Computed values

formula	case	method	remark	result
an O vacancy holding two H in amorphous In-Ga-Zn oxide (In:Ga:Zn = 10:1:1)	mean over sites	HSE06 + transition-state theory with r2SCAN prefactors	a learned potential made the glass; not checked against measurements; in r2SCAN it would probably ionise first at some sites; a larger cell would probably lower r2SCAN's barrier at most sites	log₁₀(k/s⁻¹), 2 M–H → M–H + hydroxyl via the lowest barrier, charge state 0, 100 °C -5.3; log₁₀(k/s⁻¹), 2 M–H → M–H + hydroxyl via the lowest barrier, charge state 0, 250 °C 0.0; log₁₀(k/s⁻¹), 2 M–H → M–H + hydroxyl via the lowest barrier, charge state 0, 400 °C 3.0
interstitial H in amorphous Ga-Zn-O with an Ga/Zn atomic ratio of 2/1	mean of the values at the individual sites	r2SCAN + transition-state theory	a learned potential made the glass; not checked against measurements; in r2SCAN it would probably ionise first at some sites	log10 of the jump rate in Hz at 100 °C, lowest-barrier H hop between metal neighbours, charge state -1 1.9; log10 of the jump rate in Hz at 250 °C, lowest-barrier H hop between metal neighbours, charge state -1 5.0; log10 of the jump rate in Hz at 400 °C, lowest-barrier H hop between metal neighbours, charge state -1 6.8
interstitial H in amorphous In-Ga-O with an In/Ga atomic ratio of 1/1	mean of the values at the individual sites	r2SCAN + transition-state theory	a learned potential made the glass; not checked against measurements	order of magnitude (log10) of the per-second rate at which the proton moves to another O by its lowest-barrier hop at 100 °C, charge state +1 4.8; order of magnitude (log10) of the per-second rate at which the proton moves to another O by its lowest-barrier hop at 250 °C, charge state +1 7.1; order of magnitude (log10) of the per-second rate at which the proton moves to another O by its lowest-barrier hop at 400 °C, charge state +1 8.2
O-vacancy defect in an a-Ga-Zn-O film composition of Ga:Zn = 5:1 (atomic)	mean of the values at the individual sites	DD-PBE0 + transition-state theory with r2SCAN prefactors	a learned potential made the glass; not checked against measurements; in r2SCAN it would probably ionise first at most sites; a larger cell would probably lower r2SCAN's barrier at most sites	log10(rate/s⁻¹) at T = 100 °C, vacancy migration by the lowest-barrier single hop, charge 0 -14.1; log10(rate/s⁻¹) at T = 250 °C, vacancy migration by the lowest-barrier single hop, charge 0 -6.0; log10(rate/s⁻¹) at T = 400 °C, vacancy migration by the lowest-barrier single hop, charge 0 -1.5